Calculated properties

When the reaction [C4H6O2]H* + RuO4 → [C4H6O2]ORuO2(OH)* at a full inhibitor layer of butanoic acid (bound by nPrCOOH + OH* → C4H7O2* + H2O; 3.4 per nm²) on amorphous SiO2 with 4.1 OH per nm² (1.45 nm² cell, gas at 10 Pa) is calculated with transition-state theory on HSE06-D3(BJ)//r2SCAN+rVV10 (remark: not checked against measurements; its electronic state is in doubt; one patch of a glass that a learned potential made; the slab has a lower form; with estimated vibrations), the Arrhenius activation energy for reaction from the adsorbed state (250 °C) is 0.93 eV, the log10 of the first-order rate constant for reaction of the adsorbed species, in s⁻¹, at 250 °C is 3.4, the log k$_{b}$ (base 10, backward reaction, s⁻¹) at 250 °C is -11.2 and the log10 of the reaction probability at 250 °C is -8.0.